First-principles data

We ran rev-vdW-DF2 on ZrPtS$_2$Se$_2$ (P2/m) and found that its directional harmonic mean hole mass ⟨1/m$_h$*⟩⁻¹ is 0.514 m0.
We ran GGA-PBE on Rb$_2$PbSnBr$_6$ (rubidium lead tin bromide) (P4/mmm) and found that its directional harmonic mean hole mass ⟨1/m$_h$*⟩⁻¹ is 0.110 m0.
We ran TPSS on PbBi2ZrO6 (Pmm2) (remark: doubtful) and found that its directional harmonic mean hole mass ⟨1/m$_h$*⟩⁻¹ is 1.179 m0.
We ran GGA-PBEsol on CdTaVO$_6$ (cadmium tantalum vanadium oxide) (P$\bar{1}$) (P$\bar{1}$ atomic arrangement with 67% mixed pairs) (remark: doubtful) and found that its directional harmonic mean hole mass ⟨1/m$_h$*⟩⁻¹ is 1.369 m0.
We ran GGA-PBE on Li2NbBiO6 (R3) (-1.5% biaxial strain in the (0001) plane, other dimensions held) and found that its directional harmonic mean hole mass ⟨1/m$_h$*⟩⁻¹ is 2.070 m0.
When ordered Mg$_{0.8}$Zn$_{0.2}$S (C2/m) is calculated with GGA-PBE, the directional harmonic mean hole mass ⟨1/m$_h$*⟩⁻¹ is 0.638 m0, the VRH shear modulus G is 49.11 GPa, the polycrystalline Young's modulus (Hill) is 121.4 GPa, the ν (Hill average) is 0.236 and the longitudinal sound speed in the polycrystalline material is 6.829 km/s.
We ran PBEsol+D3(BJ) on ordered GaP$_{0.25}$Sb$_{0.5}$As$_{0.25}$ (Pm) (remark: doubtful: the gap is so narrow that the bands may be inverted) and found that its directional harmonic mean hole mass ⟨1/m$_h$*⟩⁻¹ is 0.239 m0.
When LaFeSc$_2$O$_6$ (lanthanum iron scandium oxide) (I$\bar{4}$2m) is calculated with GGA-PBEsol (remark: not the ground state), the directional harmonic mean hole mass ⟨1/m$_h$*⟩⁻¹ is 0.925 m0 and the largest single-site spin moment (m$_{max}$) is 3.901 Bohr magnetons.
When CaNb2O6 (P42/mnm) (-3.6% biaxial strain in the (001) plane) is calculated with rSCAN, the directional harmonic mean hole mass ⟨1/m$_h$*⟩⁻¹ is 2.216 m0.
When a sheet of SnSe$_2$ (tin selenide) (+6% equibiaxial in-plane strain) is calculated with r²SCAN, the directional harmonic mean hole mass ⟨1/m$_h$*⟩⁻¹ is 1.694 m0, the strain energy is 68.88 meV per atom and the mean normal membrane stress (tension positive) is 3.790 N/m.
When HfSiO$_4$ (Fmmm) (biaxially strained by -1.2% in the (100) plane) is calculated with LDA, the directional harmonic mean hole mass ⟨1/m$_h$*⟩⁻¹ is 1.832 m0.
We ran r²SCAN on Na$_2$PdC$_2$ (sodium palladium carbide) (P$\bar{3}$m1) (remark: doubtful) and found that its directional harmonic mean hole mass ⟨1/m$_h$*⟩⁻¹ is 0.757 m0.
We ran GGA-PBE on CuAu-ordered GaP$_{0.5}$As$_{0.5}$ and found that its directional harmonic mean hole mass ⟨1/m$_h$*⟩⁻¹ is 0.151 m0.
We ran r2SCAN+D3(BJ) on WMoS4 (Cm) (-2.4% biaxial strain in the (100) plane) and found that its directional harmonic mean hole mass ⟨1/m$_h$*⟩⁻¹ is 0.805 m0, its strain energy is 20.68 meV per atom and its mean in-plane stress (negative in compression) is -7.851 GPa.
We ran WC on KNbO$_3$ (potassium niobium oxide) (Pm$\bar{3}$m) (keeping the RbNbO$_3$ lattice) (remark: doubtful) and found that its directional harmonic mean hole mass ⟨1/m$_h$*⟩⁻¹ is 1.498 m0.
When erbium niobate (Cmmm) is calculated with GGA-PBE (remark: doubtful), the directional harmonic mean hole mass ⟨1/m$_h$*⟩⁻¹ is 1.486 m0.
When a sheet of BiSbTe3 is calculated with GGA-PBE, the directional harmonic mean hole mass ⟨1/m$_h$*⟩⁻¹ is 0.521 m0.
We ran LDA on ordered Mg$_{0.25}$Cd$_{0.25}$Zn$_{0.5}$O (Pmm2) (-3% biaxial strain in (100), no Poisson relaxation) (remark: doubtful) and found that its directional harmonic mean hole mass ⟨1/m$_h$*⟩⁻¹ is 0.598 m0.
We ran GGA-PBE on Sc$_5$AlN$_6$ (scandium aluminum nitride) (Cm) and found that its directional harmonic mean hole mass ⟨1/m$_h$*⟩⁻¹ is 0.371 m0.
When Zr$_2$TiGeO$_8$ (Cm) (biaxially strained by +1% in the (100) plane) is calculated with LDA (remark: doubtful), the directional harmonic mean hole mass ⟨1/m$_h$*⟩⁻¹ is 6.872 m0.
When InAl3PAs3 (Pm) (-1.6% uniaxial strain along [001]) is calculated with GGA-PBEsol, the directional harmonic mean hole mass ⟨1/m$_h$*⟩⁻¹ is 0.237 m0, the strain energy is 1.931 meV per atom and the stress along the uniaxial loading direction (positive for tension) is -1.579 GPa.
We ran GGA-PBEsol on Li2TaNbO6 (C2/m) (remark: doubtful) and found that its directional harmonic mean hole mass ⟨1/m$_h$*⟩⁻¹ is 1.481 m0.
We ran GGA-PBEsol on ordered Hf$_{0.25}$Zr$_{0.5}$Ti$_{0.25}$O$_2$ (I$\bar{4}$2m) (+1.5% uniaxial strain parallel to [110]) and found that its directional harmonic mean hole mass ⟨1/m$_h$*⟩⁻¹ is 1.629 m0, its strain energy is -0.109 meV per atom and its stress along the uniaxial loading direction (positive for tension) is 0.139 GPa.
When PbFe$_2$SnO$_6$ (lead iron tin oxide) (R3) is calculated with GGA-PBE, the directional harmonic mean hole mass ⟨1/m$_h$*⟩⁻¹ is 1.741 m0, the VRH shear modulus G is 44.11 GPa, the polycrystalline Young's modulus (Hill) is 117.5 GPa, the C$_{11}$ is 219.5 GPa and the C$_{12}$ is 103.7 GPa.